{"compound": "hexagonal La2O3", "space_group": "P-3m1, #164", "system": "Y-Zr pair (YLa–ZrLa), charge 0, spin 1/2, about Cs symmetry, nucleus: La with 7 O at 2.34 to 2.77 Å, 6.46 Å from the atom with the most spin, mean of 2 alike", "method": "DFT-HSE06", "remark": "this charge is never the stable one; the isotropic part lacks core polarization", "isotropic ¹³⁹La hyperfine coupling a [MHz]": 16.1, "axial ¹³⁹La hyperfine coupling b (A∥ = a + 2b) [MHz]": -0.28}